First-principles data

InGa₃P₃As (#160), arsenic-site antimony, 1 in 4 / HSE06 (remark: doubtful: it includes the strain energy of another functional's geometry) / energy of substitution: 1.09 eV
hafnium disilicide (HfSi₂) (#15), hafnium-site indium, 1 in 10 / optB86b-vdW (remark: doubtful: it includes the strain energy of another functional's geometry) / energy of substitution: 4.78 eV
MgZn3Se4 (P-43m), Te substituting for Se, 1 in 16 / SevenNet-l3i5 (machine-learned potential) / energy of substitution: 0.66 eV
famatinite-type Cu₃AsSe₄, selenium-site sulfur, 1 in 16 / r2SCAN / energy of substitution: -0.18 eV
D022 niobium trialuminide, aluminum-site cadmium (site 2 of 2), 1 in 27 / r2SCAN / energy of substitution: 1.28 eV
thortveitite-type indium digermanate, indium-site nickel, 1 in 6 / r2SCAN / energy of substitution: 3.51 eV
cubic zinc dioxide, zinc-site copper, 1 in 16 / PBEsol / energy of substitution: 2.00 eV
α-trigermanium tetranitride, germanium-site lithium (site 1 of 2), 1 in 12 / PBEsol (remark: doubtful: the cell isn't fully relaxed) / energy of substitution: 5.11 eV
B2 PdAl (Pm-3m), Mg substituting for Pd, 1 in 16 / r2SCAN+D3(BJ)-ATM+SOC / energy of substitution: 1.85 eV
Zr₃Cr₈Al (#156), zirconium-site tungsten (next to 12 Cr and 4 Zr), 1 in 9 / r2SCAN / energy of substitution: 0.14 eV
AuAg₅ (#189), silver-site palladium (next to 9 Ag and 3 Au), 1 in 30 / PBEsol (remark: doubtful) / energy of substitution: -0.26 eV
Cd₂HgZnTe₄ (#160), mercury-site aluminum, 1 in 4 / PET-OMAD-S (machine-learned potential) / energy of substitution: -0.41 eV
CuCo₂Te₄ (#141), tellurium-site phosphorus, 1 in 16 / OFR2 (remark: doubtful: it includes the strain energy of another functional's geometry) / energy of substitution: 0.42 eV
TlPbBr₃ (#63), bromine-site chlorine (2-fold site), 1 in 18 / r2SCAN+rVV10 (remark: doubtful: it includes the strain energy of another functional's geometry) / energy of substitution: -0.18 eV
famatinite-type Cu₃SbSe₄, antimony-site ruthenium, 1 in 4 / HSE06 / energy of substitution: 0.93 eV
Pt₂Te₃ (#12), platinum-site lithium (next to 3 Pt and 3 Te), 1 in 12 / rVV10 / energy of substitution: 0.41 eV
Cd₅ZnS₄Te₂ (#156), tellurium-site bromine (site 2 of 2), 1 in 8 / vdW-DF3-opt1 (remark: doubtful: it includes the strain energy of another functional's geometry) / energy of substitution: -0.46 eV
Ta2W2SSe7 (P3m1), Sb substituting for Se (site 3 of 7), 1 in 21 / HSE06+D3(BJ) (remark: doubtful: it includes the strain energy of another functional's geometry) / energy of substitution: 2.44 eV
InAl3P3As (Pmm2), Ge substituting for P (site 3 of 3), 1 in 12 / LAK (remark: doubtful: it includes the strain energy of another functional's geometry) / energy of substitution: 2.74 eV
Y2AuP2O (C2/m), S substituting for O, 1 in 6 / r2SCAN / energy of substitution: 3.45 eV
cubic BaFeO₃ (#221), iron-site vanadium, 1 in 7 / r2SCAN / energy of substitution: -4.53 eV
M'-LuTaO4 (P2/c), Au substituting for Ta, 1 in 4 / WC (remark: doubtful: it includes the strain energy of another functional's geometry) / energy of substitution: 12.37 eV
Pd13B2 (P-1), Ga substituting for B, 1 in 4 / PET-OMat-S (machine-learned potential) / energy of substitution: 1.10 eV
YCuOSe (#129), copper-site zinc, 1 in 8 / optB86b-vdW (remark: doubtful: it includes the strain energy of another functional's geometry) / energy of substitution: 1.11 eV